Compound	Symmetry	Case	Theory	Remark	Result
WN	Pm-3m	Sc migration by the interstitial mechanism	DFT-r2SCAN	a structure wasn't relaxed in its final electronic state	Bader charge of Sc (in the lowest state) 1.73 e; magnetic moment of Sc (in the lowest state) 0 μB; relaxation volume (in the lowest state) 9.5 Å³; shortest Sc-N distance (in the lowest state) 2.10 Å
monoclinic zirconia	P2_1/c	complex formed by a Sc substitutional on Zr and a Ti substitutional on Zr, charge -1, atom: Sc with 7 O at 2.06 to 2.31 Å, part of the defect	DFT-r2SCAN	-	Bader charge of Sc (ground state) 2.12 e
RuAl	Pm-3m	Sc on Al's site	DFT-r2SCAN	-	Bader charge of Sc 1.50 e; magnetic moment of Sc 0 μB; shortest Sc-Ru distance 2.66 Å; shortest Sc-Al distance 2.98 Å
wurtzite AlN	P63mc	S on N's site next to Sc on Al's site, charge +1, atom: Sc with 4 N at 2.02 to 2.38 Å and 1 S at 2.42 Å, part of the defect	DFT-r2SCAN	-	Bader charge of Sc (ground state) 1.81 e